the association complex formed by NbI5 and Al(C2H5)3 in the gas phase before they exchange ligands to yield Nb(C2H5)I4 and Al(C2H5)2I (total electron spin 0) was studied in ωB97X-D3(BJ), where its Nb-I bond length (bond that breaks during the reaction) equals 2.76 Å, its Mayer bond order of the Nb–I bond broken in the reaction equals 0.95, its Al-C bond length (bond that breaks during the reaction) equals 1.99 Å, its Mayer bond order of the Al–C bond broken in the reaction equals 0.90, its distance between the Nb and C atoms that become bonded in the reaction equals 2.95 Å and its Mayer bond order of the Nb–C bond formed in the reaction equals 0.25. Within ωB97X-D3(BJ), the gas-phase protolysis NbH3Cp2 + HI → NbH2Cp2I + H2 is found to have a length of the new niobium–iodine bond in the first reaction product of 2.84 Å, a BO_Mayer(Nb–I) of the new bond in product 1 of 0.96, a Hirshfeld charge q(Nb) in the first product of 0.46 e, a length of the new H-H bond in the second product of 0.76 Å and a Mayer bond order of the new H-H bond in the second product of 1.00.